DFT results

Formula; Symmetry; Case; Method; Remark; Result
niobium trialuminide; I4/mmm; Au_Al, energetically preferred site among the inequivalent ones; r²SCAN; not checked against measurements; dissolution energy of Au with elemental bulk Au and Al as reference states 0.40 eV
β-ZrF4(100) surface; -; ligand transfer F* + SiCl3(CH3) → Cl* + SiFCl2(CH3), which hands Cl to a top Zr atom (originally bonded to 6 F), in-plane supercell area: 1.54 nm2; transition-state theory on rev-vdW-DF2//r2SCAN+rVV10; r2SCAN+rVV10 missed its lab check on barriers; "common logarithm of the reaction frequency per free site in s⁻¹ at 150 °C, gas supplied at 1 Torr -4.9; common logarithm of the reaction frequency per free site in s⁻¹ at 250 °C, gas supplied at 1 Torr -4.0; common logarithm of the reaction frequency per free site in s⁻¹ at 350 °C, gas supplied at 1 Torr -3.4; log10 of the unimolecular rate constant in s⁻¹ at 150 °C, adsorbed state to transition state 2.1; log10 of the unimolecular rate constant in s⁻¹ at 250 °C, adsorbed state to transition state 4.0; log10 of the unimolecular rate constant in s⁻¹ at 350 °C, adsorbed state to transition state 5.2"
gas-phase dissociation Ti(SiH3)(NMe2)3⁺ (rearranged) → Ti(NMe2)3⁺ + SiH3; -; -; ωB97M-V//ωB97X-D3(BJ); not checked against measurements; dissociation energy at 0 K 2.29 eV
dissociation of adsorbed SiH3Cl into adsorbed SiH3 and Cl on the F-covered, Si-terminated NbSi2(10-12) surface (16.3 F nm⁻²); -; periodic surface cell of 1.53 square nanometres; optB88-vdW//rev-vdW-DF2; "the same calculation in rev-vdW-DF2 missed its lab check on clean surfaces' barriers; the layer has a lower arrangement that the search missed; the barrier may be too high, as the path starts above the reactants' lowest state; the saddle has no imaginary mode on a rigid slab; the surface itself rearranges; the layer rearranges into a higher form than its reference, and a lower one may exist; may include a further rebuilding of the surface"; apparent activation barrier, referenced to the gas-phase reactant 3.18 eV